Within DFT-r2SCAN, chalcopyrite BeSiAs2 [I-42d] is found to have a bulk modulus of 84 GPa.
Within DFT-HSE06, monoclinic CdCu$_2$GeS$_2$Te$_2$ [#5] is found to have a computed band gap of 1.04 eV.